Calculated properties

orthorhombic EuPdBi [Pnma, No. 62] / DFT-r2SCAN / bulk modulus: 66 GPa